We ran r2SCAN meta-GGA on a substitutionally disordered alloy of GdAl0.25Ga0.75O3 [Pnma] and found that its average magnitude of the local Gd spin moment (atomic spheres) is 6.86 μB.

We ran r2SCAN meta-GGA on a substitutionally disordered alloy of La3Ir0.375Ta0.625O7 [Cmcm] and found that its average magnitude of the local Ir spin moment (atomic spheres) is 0.80 μB.

When a substitutionally disordered alloy of BaMo0.5Nb0.5O3 [Pm-3m] is calculated with r2SCAN+U, the average magnitude of the local Nb spin moment (atomic spheres) is 0.06 μB and the average magnitude of the local Mo spin moment (atomic spheres) is 1.48 μB.

When a substitutionally disordered alloy of Gd2Mo0.5Ti1.5O7 [I41/a] is calculated with r2SCAN+U, the average magnitude of the local Gd spin moment (atomic spheres) is 6.83 μB and the average magnitude of the local Mo spin moment (atomic spheres) is 1.11 μB.

When a random alloy of Ni0.75Cr0.25O [Fm-3m] is calculated with r2SCAN+U (remark: The cell didn't keep the structure that is given, since it was strained by 4%, so its values are those of a distorted form), the average magnitude of the local Cr spin moment (atomic spheres) is 3.09 μB and the average magnitude of the local Ni spin moment (atomic spheres) is 1.65 μB.

When a random alloy of V0.5Ti1.5O3 [C2/c] is calculated with r2SCAN+U (remark: The cell didn't keep the structure that is given, since the atoms of one kind of site moved 0.10 Å together, so its values are those of a distorted form), the average magnitude of the local Ti spin moment (atomic spheres) is 0.43 μB and the average magnitude of the local V spin moment (atomic spheres) is 2.02 μB.

When a random alloy of Mg1.762Mn0.238Si [Fm-3m] is calculated with r2SCAN meta-GGA, the average magnitude of the local Mn spin moment (atomic spheres) is 4.10 μB.

We ran r2SCAN meta-GGA on a substitutionally disordered alloy of Sr(O0.75N0.25)2 [I4/mmm] and found that its average magnitude of the local N spin moment (atomic spheres) is 0.27 μB.

When a substitutionally disordered alloy of In0.75V0.25N [P63mc] is calculated with r2SCAN meta-GGA, the average magnitude of the local V spin moment (atomic spheres) is 1.35 μB.

When a substitutionally disordered alloy of CaV0.125Zr0.875O3 [Pnma] is calculated with r2SCAN+U, the average magnitude of the local V spin moment (atomic spheres) is 0.81 μB.

When a substitutionally disordered alloy of Mg0.625V0.375S [Fm-3m] is calculated with r2SCAN meta-GGA, the average magnitude of the local V spin moment (atomic spheres) is 2.42 μB.

When a substitutionally disordered alloy of Mn0.75Co0.25B [Pnma] is calculated with r2SCAN meta-GGA, the average magnitude of the local Co spin moment (atomic spheres) is 0.83 μB, the average magnitude of the local Mn spin moment (atomic spheres) is 2.10 μB and the average magnitude of the local B spin moment (atomic spheres) is 0.09 μB.

We ran r2SCAN+U on a random alloy of Gd0.625Y0.375VO3 [Pnma] and found that its average magnitude of the local Gd spin moment (atomic spheres) is 6.83 μB and its average magnitude of the local V spin moment (atomic spheres) is 1.52 μB.

When a random alloy of Cr0.5Fe1.5B [I4/mcm] is calculated with r2SCAN meta-GGA (remark: The cell didn't keep the structure that is given, since the atoms of one kind of site moved 0.09 Å together, so its values are those of a distorted form), the average magnitude of the local Fe spin moment (atomic spheres) is 2.37 μB, the average magnitude of the local Cr spin moment (atomic spheres) is 0.54 μB and the average magnitude of the local B spin moment (atomic spheres) is 0.10 μB.

We ran r2SCAN meta-GGA on a random alloy of W0.25Cr0.75B [I41/amd] and found that its average magnitude of the local Cr spin moment (atomic spheres) is 0.73 μB.

We ran r2SCAN+rVV10 on a substitutionally disordered alloy of Nb0.5Ta0.5S2 [P63/mmc] and found that its average magnitude of the local Nb spin moment (atomic spheres) is 0.29 μB and its average magnitude of the local Ta spin moment (atomic spheres) is 0.19 μB.